cubic Ba (Im3̄m, no. 229), +1.5% biaxial strain in the (001) plane
functional: r2SCAN meta-GGA
resistivity times mean free path, ρλ (in the basal plane): 25.90 10⁻¹⁶ Ω m²
resistivity times mean free path, ρλ (along c): 27.40 10⁻¹⁶ Ω m²
energy relative to the unstrained cell: 1.175 meV/atom
mean in-plane stress, positive in tension: 0.191 GPa

AuZn3 (P63/mmc)
functional: DFT-LDA
density of states within about 0.2 eV of the Fermi level: 0.227 states/eV per atom

triclinic CuAgSe₄O₁₀ (P1̄, no. 2)
functional: PBEsol+DMFT
calculated band gap: 0.00 eV

triclinic GaPOS₃ (P1, no. 1), +1.2% uniaxial strain along [001]
functional: HSE06 hybrid DFT
calculated smallest direct gap: 4.253 eV

tetragonal Sc₂FeRu (P4/mmm, no. 123)
functional: r2SCAN meta-GGA
remark: doubtful: the cell and its end members may not have kept one structure
energy of mixing from ScFe and ScRu in the Pm-3m structure: -20.70 meV/atom

TiW2O8 (P-3m1)
functional: r2SCAN+D3(BJ)
remark: without LO-TO splitting
highest zone-center phonon: 1064 cm⁻¹

LaPd2Au4 (I4/mmm)
functional: r2SCAN meta-GGA
density of states within about 0.2 eV of the Fermi level: 0.367 states/eV per atom

rhombohedral CsBa₂TlI₆ (R3, no. 146)
functional: PBEsol+D3
remark: doubtful
electron effective mass: 1.39 electron masses

Sc4Zn3Si (R-3m)
functional: GGA-PBEsol
phonon-limited resistivity at 300 K: 40.6 μΩ cm

Sr2TaNO3 (Cmcm), -3.6% biaxial strain in the (010) plane, other dimensions held
functional: r2SCAN meta-GGA
mean in-plane stress, positive in tension: -14.70 GPa

Ba2CaF6 (Immm)
functional: r2SCAN meta-GGA
static dielectric constant: 8.9

trigonal Cd₂HgZnS₄ (P3m1, no. 156)
functional: r2SCAN+D3(BJ)
remark: doubtful: it includes the strain energy of another functional's geometry
formation energy: -0.69 eV per atom

trigonal Mg₃SSe₂ (P3m1, no. 156)
functional: r2SCAN+D3(BJ)-ATM
remark: without LO-TO splitting
highest zone-center phonon: 388 cm⁻¹

Cd5Hg2S6Se (Imm2), -2% uniaxial strain along [100]
functional: HSE06 hybrid DFT
volume: 25.9 Å³ per atom

tetragonal RhPt₂Sn (P4/mmm, no. 123), +2.4% uniaxial strain along [110]
functional: WC
calculated band gap: 0.00 eV

monoclinic ZrVSe₄ (C2/m, no. 12)
functional: r2SCAN+rVV10
density: 5.488 g/cm³
mean distance to the nearest neighbour: 2.568 Å
lattice constant a: 13.74 Å
lattice constant b: 3.616 Å
lattice constant c: 6.254 Å
β of the conventional cell: 116.9 °